DFT results

Calculations on distorted infinite-layer CaFeO<sub>2</sub> with r²SCAN+U shifted to the HSE06 gap yield a long-wavelength limit of the optical refractive index n<sub>∞</sub> of 2.08, an ion-clamped dielectric constant of 4.34, a RI at 589 nm of 2.18, a long-wavelength birefringence of 0.078, a 589 nm birefringence of 0.131 and an Abbe no. of 14. Calculations on the rubidium silver cobalt chloride RbAgCoCl<sub>4</sub> (P2<sub>1</sub>/m) with r²SCAN+U+rVV10 shifted to the HSE06 gap yield a long-wavelength limit of the optical refractive index n<sub>∞</sub> of 1.75, an ion-clamped dielectric constant of 3.06, a RI at 589 nm of 1.78, a long-wavelength birefringence of 0.044, a 589 nm birefringence of 0.048 and an Abbe no. of 36. With r²SCAN shifted to the HSE06 gap, we obtain for BFH<sub>4</sub>NO<sub>4</sub>P (P2<sub>1</sub>3) a long-wavelength limit of the optical refractive index n<sub>∞</sub> of 1.51, an ion-clamped dielectric constant of 2.27, a RI at 589 nm of 1.51, an Abbe no. of 95, a direct absorption edge (α = 1 μm⁻¹) of 8.11 eV and a calculated absorption onset relative to the band gap of 0.30 eV. Calculations on CaCs<sub>2</sub>O<sub>6</sub>Se<sub>2</sub> (R-3m) with r²SCAN shifted to the HSE06 gap yield a long-wavelength limit of the optical refractive index n<sub>∞</sub> of 1.75, an ion-clamped dielectric constant of 3.06, a RI at 589 nm of 1.78, a long-wavelength birefringence of 0.115, a 589 nm birefringence of 0.124 and an Abbe no. of 43.